{"compound": "reaction Ru(cymene)(chd)* → Ru(chd)* + cymene* on Ru(10-15) precovered with 0.6 cymene per nm²", "system": "1.69 nm² cell, chd: 1,3-cyclohexadiene, cymene: p-cymene", "method": "harmonic transition-state theory on optB88-vdW//rev-vdW-DF2", "remark": "the same calculation in rev-vdW-DF2 missed its lab check on clean surfaces' barriers; the barrier may be far too high, as the path may not begin at the reactant's lowest pose; the search may have missed a lower arrangement of the layer; may be too fast, as any rise to the separated fragments isn't counted", "log10 of the unblocked reaction probability per gas-surface encounter at 300 °C (no blocking by the layer)": 0.0}
{"compound": "reaction Rh(acac)(cod)* → Rh(acac)* + cod* on Rh(111) precovered with 7.6 O per nm²", "system": "1.57 nm² cell, acac: acetylacetonate, cod: 1,5-cyclooctadiene", "method": "harmonic transition-state theory on RPBE//rev-vdW-DF2", "remark": "the layer has a lower arrangement that the search missed; the layer rearranges into a higher form than its reference, and a lower one may exist; the search may have missed a lower arrangement of the layer; only an estimate, as no saddle converged; may be too fast, as any rise to the separated fragments isn't counted", "log10 of the unblocked reaction probability per gas-surface encounter at 300 °C (no blocking by the layer)": -25.9}
{"compound": "HCOOH* → HCOO* + H* on EtCp-precovered Ir(111) (1.2 EtCp/nm²)", "system": "periodic surface cell of 1.61 square nanometres", "method": "harmonic transition-state theory on rev-vdW-DF2", "remark": "this method missed its lab check on clean surfaces' barriers; any barrier to entering the layer is left out", "log10 of the unblocked reaction probability per gas-surface encounter at 300 °C (no blocking by the layer)": 0.0}
{"compound": "MoSi2(112) surface reaction SiH2I2* → SiH2I* + I* (tetragonal structure, Si-terminated slab, 5.6 at./nm² of preadsorbed I)", "system": "periodic surface cell of 1.24 square nanometres", "method": "harmonic transition-state theory on r2SCAN+rVV10//rev-vdW-DF2", "remark": "the same calculation in rev-vdW-DF2 missed its lab check on clean surfaces' barriers; the barrier may be far too high, as the path may not begin at the reactant's lowest pose; the surface itself rearranges; the layer rearranges into a higher form than its reference, and a lower one may exist; the search may have missed a lower arrangement of the layer", "log10 of the unblocked reaction probability per gas-surface encounter at 300 °C (no blocking by the layer)": -12.4}
{"compound": "AlCl3* → AlCl2* + Cl* on Br-precovered, Al-terminated Al3Ti(110) (8.6 Br/nm²)", "system": "periodic surface cell of 1.4 square nanometres", "method": "harmonic transition-state theory on r2SCAN+rVV10//rev-vdW-DF2", "remark": "the same calculation in rev-vdW-DF2 missed its lab check on clean surfaces' barriers; the layer has a lower arrangement that the search missed; the surface itself rearranges; the layer rearranges into a higher form than its reference, and a lower one may exist; may include a further rebuilding of the surface; only an estimate, as no saddle converged; may be too fast, as any rise to the separated fragments isn't counted", "log10 of the unblocked reaction probability per gas-surface encounter at 300 °C (no blocking by the layer)": -9.2}
{"compound": "the reaction Si3H8* → SiH3SiH2* + SiH3* on Co/Si-terminated CoSi(100) precovered with 8.5 Cl per nm²", "system": "1.17 nm² cell", "method": "harmonic transition-state theory on r2SCAN+rVV10//rev-vdW-DF2", "remark": "the same calculation in rev-vdW-DF2 missed its lab check on clean surfaces' barriers; the surface itself rearranges; the energy of spin polarization is rev-vdW-DF2's; no saddle, and the path may rise further; the slab's lower magnetic state isn't used", "log10 of the unblocked reaction probability per gas-surface encounter at 300 °C (no blocking by the layer)": -25.6}
{"compound": "the reaction Co(tmeda)Cl2* → Co(tmeda)Cl* + Cl* on Si-terminated CoSi2(111) precovered with 6.1 I per nm²", "system": "1.49 nm² cell, tmeda: tetramethylethylenediamine", "method": "harmonic transition-state theory on r2SCAN+rVV10//rev-vdW-DF2", "remark": "the same calculation in rev-vdW-DF2 missed its lab check on clean surfaces' barriers; the layer rearranges into a higher form than its reference, and a lower one may exist; the search may have missed a lower arrangement of the layer; any barrier to entering the layer is left out; no saddle, and the path may rise further; may be too fast, as any rise to the separated fragments isn't counted", "log10 of the unblocked reaction probability per gas-surface encounter at 300 °C (no blocking by the layer)": -7.6}
{"compound": "WO2Cl2* dissociation into WO2Cl* and Cl* on the Si-terminated (112) surface of tetragonal WSi2 with 5.6 preadsorbed I atoms per nm²", "system": "periodic surface cell of 1.24 square nanometres", "method": "harmonic transition-state theory on RPBE//rev-vdW-DF2", "remark": "the saddle has no imaginary mode on a rigid slab; the surface itself rearranges; counts from the reactant's rearranged layer; the top may be too high, as its layer is in a higher form than the reactant's; may include a further rebuilding of the surface; may be too fast, as any rise to the separated fragments isn't counted", "log10 of the unblocked reaction probability per gas-surface encounter at 300 °C (no blocking by the layer)": -24.5}
{"compound": "reaction Sc(Me-amd)Cp2* → Sc(CH3NC(CH3)NCH2)Cp2* + H* on Al/Sc-terminated Al3Sc(111) precovered with 6.9 CH3 per nm²", "system": "2.03 nm² cell, Me-amd: N,N'-dimethylacetamidinate", "method": "harmonic transition-state theory on RPBE//rev-vdW-DF2", "remark": "may be too fast, as any rise to the separated fragments isn't counted", "log10 of the unblocked reaction probability per gas-surface encounter at 300 °C (no blocking by the layer)": -29.1}
{"compound": "reaction Cu(hfac)(cod)* → Cu(cyclo[CCH2CH2CHCHCH2CH2CH])(hfac)* + H* on Al-terminated θ-CuAl2(001) precovered with 1.6 hfac per nm²", "system": "1.83 nm² cell, cod: 1,5-cyclooctadiene, hfac: hexafluoroacetylacetonate", "method": "harmonic transition-state theory on rev-vdW-DF2", "remark": "this method missed its lab check on clean surfaces' barriers; the barrier may be far too high, as the path may not begin at the reactant's lowest pose; the surface itself rearranges; the layer rearranges into a higher form than its reference, and a lower one may exist; may be too fast, as any rise to the separated fragments isn't counted", "log10 of the unblocked reaction probability per gas-surface encounter at 300 °C (no blocking by the layer)": -0.1}
{"compound": "loss of one N atom from adsorbed N2O to the Mo(110) surface, leaving NO* and N*, at an oxygen precoverage of 10.7 atoms per nm²", "system": "periodic surface cell of 1.12 square nanometres", "method": "harmonic transition-state theory on rev-vdW-DF2", "remark": "this method missed its lab check on clean surfaces' barriers; the layer has a lower arrangement that the search missed; the barrier may be far too high, as the path may not begin at the reactant's lowest pose; the layer rearranges into a higher form than its reference, and a lower one may exist; the barrier may be far too high, as the top wasn't joined to the reactant; no saddle, as the path falls straight to the products", "log10 of the unblocked reaction probability per gas-surface encounter at 300 °C (no blocking by the layer)": 0.0}
{"compound": "reaction H2* → 2 H* on Al-terminated γ-TiAl(110) precovered with 7.3 I per nm²", "system": "periodic surface cell of 1.37 square nanometres", "method": "harmonic transition-state theory on r2SCAN+rVV10//rev-vdW-DF2", "remark": "the same calculation in rev-vdW-DF2 missed its lab check on clean surfaces' barriers; the surface itself rearranges; counts from the reactant's rearranged layer; the search may have missed a lower arrangement of the layer; may include a further rebuilding of the surface; the saddle is mainly another motion than the bond's breaking; the slab's lower magnetic state isn't used", "log10 of the unblocked reaction probability per gas-surface encounter at 300 °C (no blocking by the layer)": -8.4}